Computed values

HSE06 run on hexagonal magnesium nickel silicide (Mg2Ni3Si) in P63/mmc finished: calculated band gap = 0.00 eV
r2SCAN run on Pd5Te2 in C2/m finished: mean Bader basin volume (Pd) = 16.4 Å³, mean Bader basin volume (Te) = 20.2 Å³
r2SCAN+U run on cubic radium tantalum molybdenum oxide (Ra2TaMoO6) in Fm-3m finished: electrons per atom (filled shells, Ta 5d) = 2.5, band centre from the valence band top (filled shells, Ta 5d) = -4.79 eV, electrons per atom (filled shells, Mo 4d) = 4.1, band centre from the valence band top (filled shells, Mo 4d) = -3.09 eV, electrons per atom (filled shells, O 2p) = 5.1, band centre from the valence band top (filled shells, O 2p) = -3.49 eV
r2SCAN run on tetragonal cerium titanium germanide (CeTiGe) in I4/mmm finished: permittivity at 633 nm (ε1) = 4.7, permittivity at 633 nm (ε2) = 19
r2SCAN run on tetragonal intermetallic SrAu2Zn2 in I4/mmm finished: shear modulus = 15.9 GPa, Young's modulus = 44.5 GPa, Poisson ratio = 0.40, density = 9.53 g/cm³, hydrostatic bulk modulus = 70.6 GPa, universal anisotropy index = 0.54
r2SCAN run on monoclinic zirconium iron antimonide (Zr2FeSb) in P21/m finished: states at the Fermi level = 0.65 per eV per atom
r2SCAN+rVV10 run on rhombohedral CdAg2GeCl6 in R3 finished: calculated least direct gap = 3.08 eV
r2SCAN+rVV10 run on monoclinic C12H6O4S2 in P21/c finished: electrons per atom (filled shells, C 2p) = 2.5, band centre from the valence band top (filled shells, C 2p) = -5.75 eV, electrons per atom (filled shells, H 1s) = 0.6, band centre from the valence band top (filled shells, H 1s) = -7.24 eV, electrons per atom (filled shells, O 2p) = 4.1, band centre from the valence band top (filled shells, O 2p) = -6.09 eV
r2SCAN run on tetragonal intermetallic Ba2CuAu3Al4 in P-4m2 finished: reflectance (450 nm) = 56 %, reflectance (550 nm) = 64 %, reflectance (633 nm) = 66 %, reflectance (650 nm) = 66 %
r2SCAN run on ScHfTi in P-6m2 finished: net magnetic moment = 0.19 μB/atom
r2SCAN run on monoclinic FeZn4Cu10Ge5S20 in C2 finished: bulk modulus = 83 GPa
r2SCAN run on monoclinic intermetallic Zr5Rh in C2/m finished: elastic constant (C46) = -13.8 GPa
r2SCAN+rVV10 run on BaErCuTe2Se in Cmcm finished: distance to the next valence band = 0.04 eV
r2SCAN run on rhombohedral silver tantalum fluoride (Ag6TaF12) in R-3 finished: resistivity times mean free path along worst axis = 444 ×10⁻¹⁶ Ω m², spin polarisation of current = -97 %
r2SCAN run on orthorhombic Ce3NS3 in Pnma finished: formation energy = -2.28 eV/atom
r2SCAN run on tetragonal potassium lithium fluoride (KLiF2) in P4/nmm finished: mean Bader charge (K) = 0.87 e, mean Bader charge (Li) = 0.91 e, mean Bader charge (F) = -0.89 e